DFT results

When AgNaTa2O6 [#38] is calculated with PBEsol (remark: without LO-TO splitting), the highest zone-center phonon frequency is 883 cm⁻¹.
We ran PET-OMat-S (machine-learned potential) on CoCuP [#216] (remark: without LO-TO splitting) and found that its highest zone-center phonon frequency is 343 cm⁻¹.
When ZrPt5Ag2 [#139] is calculated with PBEsol (remark: without LO-TO splitting), the highest zone-center phonon frequency is 204 cm⁻¹.
We ran PBEsol on KNaLiNiO2 [I-4m2] (remark: without LO-TO splitting) and found that its highest zone-center phonon frequency is 669 cm⁻¹.
When Mg4Bi2N [#139] is calculated with PET-OMat-S (machine-learned potential) (remark: without LO-TO splitting), the highest zone-center phonon frequency is 483 cm⁻¹.
We ran PET-MAD-S 1.6 (machine-learned potential) on Au2ZnSiS2Te2 [#5] (remark: without LO-TO splitting) and found that its highest zone-center phonon frequency is 466 cm⁻¹.
When CoMoAs2 [#194] is calculated with HSE06 (remark: without LO-TO splitting), the highest zone-center phonon frequency is 295 cm⁻¹.
When Mn7Si [#225] is calculated with PET-OMat-S (machine-learned potential) (remark: without LO-TO splitting), the highest zone-center phonon frequency is 359 cm⁻¹.
We ran HSE06 on La4Au3Ge [#25] (remark: without LO-TO splitting) and found that its highest zone-center phonon frequency is 137 cm⁻¹.
When Mn5Ga6 [#71] is calculated with PBEsol (remark: without LO-TO splitting), the highest zone-center phonon frequency is 276 cm⁻¹.
We ran PBEsol on Ta2Nb3Pt [#65] (remark: without LO-TO splitting) and found that its highest zone-center phonon frequency is 222 cm⁻¹.
When Pb3Te2Br2 [C2/m] is calculated with PBEsol (remark: without LO-TO splitting), the highest zone-center phonon frequency is 120 cm⁻¹.
We ran PBEsol on potassium hexafluorobismuthate(V) [#148] (remark: without LO-TO splitting) and found that its highest zone-center phonon frequency is 536 cm⁻¹.
When Co4Pd4Pt5 [#87] is calculated with PET-OMat-S (machine-learned potential) (remark: without LO-TO splitting), the highest zone-center phonon frequency is 215 cm⁻¹.
When Pt2Co5Ni3 [#156] is calculated with PET-OMat-S (machine-learned potential) (remark: without LO-TO splitting), the highest zone-center phonon frequency is 287 cm⁻¹.
We ran PBEsol on Zr2CrAu [#123] (remark: without LO-TO splitting) and found that its highest zone-center phonon frequency is 226 cm⁻¹.
When BaFe2Ga5 [#71] is calculated with SevenNet-l3i5 (machine-learned potential) (remark: doubtful: it relaxed to a cell whose proportions differ from the given one's by over 8%; without LO-TO splitting), the highest zone-center phonon frequency is 308 cm⁻¹.
We ran SevenNet-0+D3(BJ) (machine-learned potential) on Ga2TeSe [P3m1] (remark: without LO-TO splitting) and found that its highest zone-center phonon frequency is 273 cm⁻¹.
When C17H10FN3O2 [#2] is calculated with rVV10 (remark: without LO-TO splitting), the highest zone-center phonon frequency is 3208 cm⁻¹.
We ran PET-OMat-S (machine-learned potential) on HfTi3Al8 [#8] (remark: without LO-TO splitting) and found that its highest zone-center phonon frequency is 375 cm⁻¹.
When B7As3Bi4 [#160] is calculated with PET-OMAD-S (machine-learned potential) (remark: without LO-TO splitting), the highest zone-center phonon frequency is 664 cm⁻¹.
We ran HSE06 on Pd2Ge3 [P63/mmc] (remark: without LO-TO splitting) and found that its highest zone-center phonon frequency is 223 cm⁻¹.
When Fe4Al3 [#139] is calculated with PET-OMat-S (machine-learned potential) (remark: without LO-TO splitting), the highest zone-center phonon frequency is 368 cm⁻¹.
We ran PET-OMat-S (machine-learned potential) on PdAu6In [#139] (remark: without LO-TO splitting) and found that its highest zone-center phonon frequency is 141 cm⁻¹.